Calculated properties

AgGe2P3 (Cm) was studied in DFT-LDA, where its density of states within about 0.4 eV of the Fermi energy equals 0.150 states/eV per atom.

Within r2SCAN+rVV10, SrCaSb4 (P-1) (+1% biaxial strain in the (001) plane, other dimensions held) is found to have a density of states within about 0.4 eV of the Fermi energy of 0.255 states/eV per atom, a strain energy per atom of 1.916 meV/atom and a mean in-plane normal stress in the tension-positive convention of 0.976 GPa.